CuTaW2 (P4mm) was studied in EAM (force field) (remark: doubtful: it relaxed to a cell whose proportions differ from the given one's by over 8%), where its frequency of the lowest Γ-point optical mode (negative values denote imaginary frequencies) equals 114.4 cm^-1.